CaDyIr2Al (space group C2) | hybrid DFT (HSE06) | calculated energy gap: 0.00 eV
CsYSe2 (space group P-3m1) | PET-OMat-S (machine-learned potential) | formation energy: -1.71 eV/atom